Formula	Symmetry	Case	Method	Remark	Result	experimental value
TaNbO5	P21/m	neutral oxygen monovacancy (site 3 of 4), 28 atoms/cell	PBE	-	calculated largest Eg near the Fermi energy 1.450 eV; calculated gap between the highest occupied and lowest unoccupied levels 0.229 eV	-
SnGeSSe(110) slab	Pmc21	thickness t = 14.6 Å	PBE	-	IP 4.69 eV	-
BaMoAs2O8	C2/m	-	PW91	-	net magnetic moment μ 0.15 μB/atom	-
C14 Mg2Y(10-10) slab	P63/mmc	thickness t = 10.4 Å	PBEsol	-	DOS near EF (about ±0.2 eV) 1.137 states/eV per atom	-
gallium phosphide(0001) slab	R-3m	thickness t = 6.3 Å	HSE06@PBE	-	electron affinity 2.74 eV	GaP (F-43m): electron affinity = 3.7 eV
HfW(110) slab	Pm-3m	thickness t = 7.0 Å	LDA	doubtful: it includes the strain energy of another functional's geometry	specific surface energy 2.46 J/m2	-
InGaNAs	R3m	-	LDA	-	volume per atom 18.5 Å³/atom	-
Ta2O5	Cmmm	(010) surface, 6.5 Å film	LDA	-	electron affinity 4.12 eV	Ta2O5 (phase not stated): electron affinity = 3.3 eV